Calculated properties

With r2SCAN meta-GGA, we obtain for HfPd2 (I4/mmm, tetragonal) a bulk modulus B of 172 GPa.
With r2SCAN+rVV10, we obtain for KMgAs (P4/nmm, tetragonal) a bulk modulus B of 32 GPa.
With r2SCAN meta-GGA, we obtain for the (1 1 0) facet of LaZn2Al2 (I4/mmm, tetragonal) a work function of 3.75 eV.
Calculations on the (100) surface of Zr2O (Pbcn) with r2SCAN meta-GGA yield a surface formation energy of 1.89 J/m2.